Calculated properties

1. monoclinic ZrO2 (P21/c), Nb on Zr's site next to Sr on Zr's site, charge 0, spin 1/2, about C1 symmetry, nucleus: Zr with 7 O at 1.98 to 2.49 Å, 2.1 Å from the atom with the most spin: DD-PBE0 on HSE06 geometries (remark: this charge is never the stable one) quadrupole coupling eQVzz/h of ⁹¹Zr -53.0 MHz, net spin on the atom (in its Voronoi cell) -0.014 electrons